Cs2TlHg2F7 in I4/mmm by r2SCAN meta-GGA → electron DOS effective mass 0.82 mₑ, effective density of states in the conduction band at 300 K 1.9e+19 cm^-3, spacing of the two lowest CBs 0.51 eV, mh* 1.8 mₑ, m*_DOS,h 10 mₑ, 300 K effective density of valence-band states NV 8.5e+20 cm^-3